Crystal; Symmetry; Case; observed; Theory; Remark; Result
ZrSSe; -; nanosheet, -0.8% in-plane biaxial strain; -; GFN1-xTB (tight binding); -; "hole mass (harmonic mean over directions) 0.464 m_e; energy relative to the unstrained cell 1.110 meV/atom; mean in-plane stress, positive in tension -0.532 N/m"
tetragonal SrCaZr2O6; I-42m; -; -; vdW-DF-C09; -; hole mass (harmonic mean over directions) 0.946 m_e
rhombohedral GaAl3O6; R-3; -1% uniaxial strain parallel to [11-20]; -; GGA-PBE; doubtful; hole mass (harmonic mean over directions) 1.931 m_e
trigonal LaLuO3; P3m1; in the unit cell of LaScO3; -; PW91; doubtful; hole mass (harmonic mean over directions) 1.208 m_e
rhombohedral InGa2AlO6; R3; ε = +3% along [0001], all other strain components zero; -; GGA-PBEsol; doubtful; hole mass (harmonic mean over directions) 1.552 m_e
rhombohedral MgInAlO4; R3m; ε = +2.4% along [0001], all other strain components zero; -; GGA-PBEsol; -; "hole mass (harmonic mean over directions) 2.485 m_e; energy relative to the unstrained cell 4.839 meV/atom; uniaxial stress, positive in tension 6.057 GPa"
MgSnS3; P1; -; -; r²SCAN; doubtful; hole mass (harmonic mean over directions) 1.118 m_e
orthorhombic CdSc2S4; Ama2; -; -; LDA; -; "hole mass (harmonic mean over directions) 0.590 m_e; energy relative to the I-4 order -103.5 meV/atom"
tetragonal BaSrZr2O6; I-42m; -; -; PBE+U; doubtful; hole mass (harmonic mean over directions) 2.342 m_e
monoclinic Ge2Sc2S2Te3; Cm; at a pressure of 3 GPa; -; r²SCAN; -; hole mass (harmonic mean over directions) 0.326 m_e
tetragonal Pb2HfTiO6; P4mm; -; -; r2SCAN+rVV10; -; hole mass (harmonic mean over directions) 0.536 m_e
B2 KBr; -; -; "KBr (cubic, Fm-3m): Young's modulus 26.9 GPa (single crystal); KBr (rocksalt, Fm-3m): shear modulus 7.2 GPa"; GGA-PBEsol; -; "hole mass (harmonic mean over directions) 1.021 m_e; shear modulus (Hill average) 9.74 GPa; Young's modulus (Hill average) 24.89 GPa; elastic constant C11 44.57 GPa; elastic constant C12 5.74 GPa"
hexagonal AlGa5N6; P-6m2; -; -; PBEsol+D3(BJ); doubtful; hole mass (harmonic mean over directions) 1.691 m_e
triclinic BPO4; P1; (001) in-plane biaxial strain of -3%, no out-of-plane cell relaxation; -; GGA-PBEsol; -; "hole mass (harmonic mean over directions) 4.231 m_e; energy relative to the unstrained cell 10.02 meV/atom; mean in-plane stress, positive in tension -5.504 GPa"
AlN; -; -; -; PBE+D2; -; hole mass (harmonic mean over directions) 0.663 m_e
In3GaSe4; P3m1; -; -; r2SCAN+D4; -; hole mass (harmonic mean over directions) 0.208 m_e